Simulation summary

* α-cristobalite SiO2(101) (4.9 F/nm²) with 1.2 HF/nm² added, recoil ejection of H2O from the surface, kick along the outward normal to the group H2O as a whole, which has no covalent bonds to the surface and whose O lies 0.46 Å below the highest atom, 1.63 nm² cell at 0 K: DFT-r2SCAN mean O–H bond distance within the group prior to the kick 0.96 Å, H-F distance at its nearest contact with the surface (before the kick) 1.87 Å, total QTAIM charge of the group prior to recoil 0.01 e, Bader partial charge on the recoil oxygen atom before it is kicked -1.29 e
* initially clean m-HfO2(-111) carrying 10.7 added HBr per nm², recoil ejection of H3O from the surface, kick along the outward normal to the group H3O as a whole, which has no covalent bonds to the surface and whose O lies 1.57 Å below the highest atom, 1.31 nm² cell at 0 K: DFT-r2SCAN mean O–H bond distance within the group prior to the kick 1.01 Å, H-Br distance at its nearest contact with the surface (before the kick) 1.98 Å, total QTAIM charge of the group prior to recoil 0.69 e, Bader partial charge on the recoil oxygen atom before it is kicked -1.36 e